Simulation summary

1. Ru in P63/mmc, ordered alloy with Y on 1 of 16 Ru sites, neutral Ru15Y cell of symmetry P-6m2, in tension along [0001], other stresses relaxed: RPBE true tensile stress at 1% strain 3.81 GPa, true tensile stress at 2.5% strain 9.05 GPa, true tensile stress at 5% strain 16.4 GPa, true tensile stress at 7.5% strain 21.4 GPa, true tensile stress at 10% strain 24.2 GPa, true tensile stress at 12.5% strain 25.2 GPa
2. BeTe in F-43m, under uniaxial tension along [110], all other stress components relaxed: PBEsol true tensile stress at 15% strain 10.0 GPa, true tensile stress at 17.5% strain 10.8 GPa, true tensile stress at 20% strain 11.4 GPa, true tensile stress at 22.5% strain 11.8 GPa, true tensile stress at 25% strain 12.0 GPa, true tensile stress at 27.5% strain 12.1 GPa
3. Ag in Fm-3m, under uniaxial tension along [100], all other stress components relaxed: RPBE true tensile stress at 1% strain 0.36 GPa, true tensile stress at 2.5% strain 0.97 GPa, true tensile stress at 5% strain 2.12 GPa, true tensile stress at 7.5% strain 3.34 GPa, true tensile stress at 10% strain 4.55 GPa
4. ZrN in Fm-3m, under uniaxial tension along [221], all other stress components relaxed: PBEsol true tensile stress at 1% strain 3.35 GPa, true tensile stress at 2.5% strain 8.31 GPa, true tensile stress at 5% strain 16.2 GPa, true tensile stress at 7.5% strain 23.7 GPa, true tensile stress at 10% strain 30.8 GPa, true tensile stress at 12.5% strain 37.1 GPa
5. Al2Pt in Fm-3m, fluorite-type structure, uniaxial strain normal to (100), lateral lattice fixed: RPBE (remark: past the first instability in r2SCAN) true tensile stress at 45% strain 26.7 GPa, true tensile stress at 48% strain 26.5 GPa, true tensile stress at 51% strain 26.2 GPa, true tensile stress at 54% strain 25.9 GPa
6. Y2O3 in Ia-3, bixbyite structure, uniaxial tension along [100], other stresses relaxed: RPBE (remark: past the first instability in r2SCAN) true tensile stress at 20% strain 32.9 GPa, true tensile stress at 20.6% strain 33.3 GPa, true tensile stress at 21.2% strain 33.6 GPa
7. Ni2Si in Pnma, Co2Si structure with b < a < c, under uniaxial tensile stress in the [100] direction: RPBE true tensile stress at 1% strain 0.98 GPa, true tensile stress at 2.5% strain 2.07 GPa, true tensile stress at 3.8% strain 2.71 GPa, true tensile stress at 4.4% strain 2.90 GPa, true tensile stress at 5% strain 3.07 GPa, true tensile stress at 6.2% strain 3.15 GPa
8. Mo in Im-3m, ordered alloy with Te on 1 of 16 Mo sites, neutral Mo15Te cell of symmetry Pm-3m, in tension along [100], other stresses relaxed: RPBE true tensile stress at 15% strain 19.4 GPa